* Ti2GaC MAX phase [P63/mmc], B substituting for C, 25% B: revTPSS density of electronic states g(E) within roughly 0.4 eV on either side of the Fermi level 0.453 states/eV per atom